With r²SCAN, we obtain for the (101) face of platinum silicide (Pt5Si4) (I4/m) a surface energy γ of 1.29 J/m².
With r²SCAN+D4, we obtain for the (10-2) face of tantalum selenide (TaSe3) (P2_1/m) (remark: perhaps lowered by a distortion) a surface energy γ of 0.25 J/m².
With PBEsol, we obtain for the (110) face of barium platinum silicide (BaPtSi) (P2_13) a surface energy γ of 0.96 J/m².
With r²SCAN, we obtain for the (011) face of strontium hafnium oxide (Sr2HfO4) (Pbam) a surface energy γ of 1.03 J/m².
Calculations on a Si27As4(211) slab (I-43m) with r²SCAN (remark: may be polar) yield a surface energy γ of 1.48 J/m².
Calculations on the (10-11) surface of GdHS (P-6m2) with r²SCAN yield a surface energy γ of 1.08 J/m².
With r²SCAN, we obtain for a KB4CN3(0001) slab (P6_3/mmc) (remark: may be polar) a surface energy γ of 0.57 J/m².
Calculations on the (100) surface of As23Se2S24Br23 (P1) with r²SCAN+rVV10 yield a surface energy γ of 0.17 J/m².
With r²SCAN, we obtain for a 6H-Ru2InBa3O9(0001) slab a surface energy γ of 0.97 J/m².
Calculations on the (101) face of copper beryllium gallium telluride (Cu3Be2Ga3Te8) (P-4) with r²SCAN+rVV10 yield a surface energy γ of 0.62 J/m².
Calculations on the (001) face of Ni2IrGa3 intermetallic (Cmmm) (no spin) with r²SCAN yield a surface energy γ of 1.58 J/m².
Calculations on a Na3Ge3TaSi2O14(11-1) slab (P1) with r²SCAN yield a surface energy γ of 1.14 J/m².
Calculations on a CsCl-type RuSc(211) slab with r²SCAN yield a surface energy γ of 2.18 J/m².
Calculations on the (011) face of CaCuAl intermetallic (Imma) with r²SCAN yield a surface energy γ of 0.93 J/m².
Calculations on the (100) face of nickel copper germanide (Ni6CuGe) (Fm-3m) with r²SCAN yield a surface energy γ of 2.19 J/m².
Calculations on the (20-21) surface of Sc3Fe5Co (P-3m1) with r²SCAN yield a surface energy γ of 2.24 J/m².
With r²SCAN, we obtain for the (11-20) surface of Fe8Ga (P-3m1) a surface energy γ of 2.31 J/m².
Calculations on the (001) face of titanium copper gold silicide (Ti2CuAuSi2) (P-4m2) with r²SCAN yield a surface energy γ of 1.63 J/m².
With r²SCAN, we obtain for the (112) face of BaAu3Ga4 intermetallic (P4/mmm) a surface energy γ of 0.76 J/m².
Calculations on a Sn4ZrGaLuO13(20-1) slab (C2/m) with r²SCAN (remark: may be polar) yield a surface energy γ of 1.34 J/m².
With r²SCAN, we obtain for the (20-1) face of magnesium ruthenium silicide (Mg2RuSi2) (C2/m) a surface energy γ of 0.97 J/m².
With r²SCAN, we obtain for a Ni2K2Si2O7(10-11) slab (P-31m) a surface energy γ of 0.74 J/m².
With r²SCAN, we obtain for an InNaGeO4(010) slab (Pnma) (another cut) (remark: may be polar) a surface energy γ of 1.19 J/m².
Calculations on a La4V3O16P(100) slab (P1) with r²SCAN yield a surface energy γ of 0.58 J/m².